crystal; case; method; remark; nuclear quadrupole coupling constant C_Q of ⁶⁷Zn [MHz]
amorphous InGaZnO4 generated with a cooling rate of 270 K/ps; "Zn atom (bonded to 5 O; 3.89 Å from the defect) at an O vacancy holding two H (charge 0; as two H on metals; the missing O was bonded to 3 Zn; nearest metals Zn at 1.6 Å, Zn at 2.1 Å, Zn at 2.3 Å, Zn at 3.1 Å and In at 3.7 Å)"; HSE06 on r2SCAN geometries; "such values missed their lab check; a learned potential made the glass"; -9.7